Crystal & Case & Theory & Remark & Result \\
\hline
nitrogen interstitial in the subsurface region of Mo(111) & 1.9 N atoms/nm², most stable site 2.15 to 4.3 Å deep & rev-vdW-DF2 & - & maximum host-atom displacement 0.49 Å; elastic energy of the host crystal 1.46 eV \\
F* on Rh(111) & 1.8 F atoms/nm², most stable site & rev-vdW-DF2 & - & maximum host-atom displacement 0.05 Å; elastic energy of the host crystal 0.07 eV \\
atomic fluorine occupying a subsurface interstice of aluminum/scandium-terminated Al$_3$Sc(111) & the most weakly bound atom of an adsorbed layer of 4.6 F atoms/nm² (4 per cell), with the others left on the surface, most stable site up to 2.15 Å deep & rev-vdW-DF2 & metastable, as a structure with another adatom moved lies lower & maximum displacement of a substrate atom due to all F atoms in the supercell 0.91 Å; substrate deformation energy per supercell caused by all its F atoms 1.50 eV \\
the transition state for diffusion of B into the Si-terminated CoSi2(111) surface & 2.0 B atoms/nm², between its most stable site up to 2.58 Å deep and that 2.58 to 5.16 Å deep & rev-vdW-DF2 & - & maximum host-atom displacement 0.36 Å; elastic energy of the host crystal 1.28 eV \\
the transition state for diffusion of N into the Ru(0001) surface & the most weakly bound atom of an adsorbed layer of 10.5 N atoms/nm² (6 per cell), with the others left on the surface, between its most stable site up to 2.15 Å deep and that 2.15 to 4.3 Å deep & rev-vdW-DF2 & - & maximum displacement of a substrate atom due to all N atoms in the supercell 0.40 Å; substrate deformation energy per supercell caused by all its N atoms 2.67 eV \\